DFT results

compound  space group  system  theory  result
cubic Al2MgO4  No. 227  spinel structure, tensile strain along [100], other stress components free to relax  DFT-r2SCAN  stored elastic energy at 15% elongation 107.1 meV/atom
ZrAl3  I4/mmm  D023 structure, in tension along [110], other stresses relaxed  DFT-r2SCAN  stored elastic energy at 15% elongation 183.2 meV/atom; stored elastic energy at 17.5% elongation 229.7 meV/atom; stored elastic energy at 20% elongation 275.8 meV/atom